Calculated properties

Task: estimate the revPBE result for Al3NP2 (P3m1, trigonal).
Answer: formation energy per atom -0.61 eV per atom

Task: estimate the LDA result for ordered W0.5Mo0.5O3 (Pmm2, orthorhombic) (remark: doubtful: it includes the strain energy of another functional's geometry).
Answer: formation energy per atom -2.32 eV per atom

Task: estimate the r²SCAN+rVV10 result for B6N5As (R32, rhombohedral).
Answer: formation energy per atom -0.75 eV per atom

When NbSi2 (P6422) is measured, the formation enthalpy is -138 kJ/mol (298 K).
Task: estimate the PBE+rVV10L result for hexagonal NbSi2.
Answer: formation energy per atom -0.59 eV per atom

Q: What does r²SCAN give for TaRuO4 (P21/c) (remark: doubtful: it includes the strain energy of another functional's geometry)?
A: The formation energy per atom is -2.06 eV per atom.

Task: estimate the LDA result for Co2Ag3Cu (P2/m).
Answer: formation energy per atom 0.41 eV per atom

Q: What does MACE-MPA-0 (machine-learned potential) give for In2LuScO6 (P-3m1, trigonal)?
A: The formation energy per atom is -2.65 eV per atom.

Q: What does LDA give for SnMgO2 (P4mm, tetragonal)?
A: The formation energy per atom is -1.82 eV per atom.

Task: estimate the r²SCAN result for TaTe4 (P4/mcc, tetragonal) (remark: doubtful: it includes the strain energy of another functional's geometry).
Answer: formation energy per atom -0.26 eV per atom

Measurements on TiPbO3 (macedonite, P4mm) find a formation enthalpy of -1198.7 kJ/mol, or -2.4847 eV/atom (298.15 K).
Q: What does TPSS give for cubic TiPbO3 (Pmmm initial structure)?
A: The formation energy per atom is -2.37 eV per atom.

Task: estimate the r²SCAN+rVV10 result for Ni4PdCo2Fe (P-4m2, tetragonal) (remark: doubtful: it includes the strain energy of another functional's geometry).
Answer: formation energy per atom -0.02 eV per atom

Task: estimate the r²SCAN result for Cu7MgO8 (Pm, monoclinic) (remark: doubtful: it includes the strain energy of another functional's geometry).
Answer: formation energy per atom -0.83 eV per atom

Task: estimate the optB86b-vdW result for AlB12C2 (R-3m, rhombohedral) (remark: doubtful: it includes the strain energy of another functional's geometry).
Answer: formation energy per atom -0.05 eV per atom

Task: estimate the MACE-MPA-0 (machine-learned potential) result for Cr4InAuSe8 (F-43m, cubic).
Answer: formation energy per atom -0.49 eV per atom

Task: estimate the r²SCAN result for MoTi2TaCN3 (P3m1, trigonal) (remark: doubtful: it includes the strain energy of another functional's geometry).
Answer: formation energy per atom -0.97 eV per atom

Q: What does LDA give for GaCuO2 (Cmmm, orthorhombic) (starting from Cmmm polymorph 1) (remark: doubtful: it includes the strain energy of another functional's geometry)?
A: The formation energy per atom is -1.29 eV per atom.

Task: estimate the r²SCAN+rVV10 result for SnZnO2 (P4/nmm, tetragonal).
Answer: formation energy per atom -1.34 eV per atom

Q: What does LAK give for YScN2 (P4/mmm, tetragonal)?
A: The formation energy per atom is -1.91 eV per atom.

In the lab, SiO2 (P3221) shows a formation enthalpy of -910.94 kJ/mol, or -3.1471 eV/atom (alpha quartz).
Task: estimate the vdW-DF-C09 result for low quartz (SiO2) (remark: doubtful: it includes the strain energy of another functional's geometry).
Answer: formation energy per atom -2.76 eV per atom

Q: What does MACE-MPA-0 (machine-learned potential) give for ordered Hf0.25Zr0.5Ti0.25S2 (Pmm2, orthorhombic) (remark: doubtful: it relaxed to a cell whose proportions differ from the given one's by over 8%)?
A: The formation energy per atom is -1.19 eV per atom.

Task: estimate the GGA-PBE result for Al9NbTaTi (Fmm2, orthorhombic).
Answer: formation energy per atom -0.39 eV per atom

Experimentally, HgO (hexagonal) has a formation enthalpy of -21.4 kcal/mol (red form).
Task: estimate the WC result for zinc blende HgO.
Answer: formation energy per atom -0.36 eV per atom

In the lab, HfO2 (monoclinic, P21/c) shows a formation enthalpy of -1140 kJ/mol, or -3.93 eV/atom (298 K).
Task: estimate the GGA-PBEsol result for cubic HfO2 (Fm-3m, cubic) (remark: doubtful: it includes the strain energy of another functional's geometry).
Answer: formation energy per atom -3.60 eV per atom

Q: What does PW91 give for PdZrSi2 (Pmc2_1, orthorhombic)?
A: The formation energy per atom is -0.48 eV per atom.

Task: estimate the MACE-MPA-0 (machine-learned potential) result for ZrSi5N8 (Pm, monoclinic).
Answer: formation energy per atom -1.05 eV per atom

Task: estimate the optB88-vdW result for Ti4CN3 (C2/m, monoclinic) (remark: doubtful: it includes the strain energy of another functional's geometry).
Answer: formation energy per atom -1.72 eV per atom

Q: What does GGA-PBE give for Al4NiPt2Ir (Pmm2, orthorhombic) (remark: doubtful: it includes the strain energy of another functional's geometry)?
A: The formation energy per atom is -0.81 eV per atom.

Task: estimate the r²SCAN+D3(BJ) result for BiGaInCl (P6_3mc, hexagonal) (remark: doubtful: it includes the strain energy of another functional's geometry).
Answer: formation energy per atom -0.36 eV per atom

Task: estimate the r²SCAN result for TiMoCo6 (P-6m2).
Answer: formation energy per atom 0.01 eV per atom

Q: What does GGA-PBE give for Hf2ZrTiO8 (P-4m2) (remark: doubtful: it includes the strain energy of another functional's geometry)?
A: The formation energy per atom is -3.24 eV per atom.

Q: What does GGA-PBE give for a freestanding sheet of ordered Sn0.5Ge0.5Bi2Se2Te2 (remark: doubtful: it includes the strain energy of another functional's geometry)?
A: The formation energy per atom is -0.22 eV per atom.

Task: estimate the GGA-PBE result for ordered Sn0.25Si0.25Ge0.5 (Pm, monoclinic) (Pm atomic arrangement with 56% mixed pairs).
Answer: formation energy per atom 0.06 eV per atom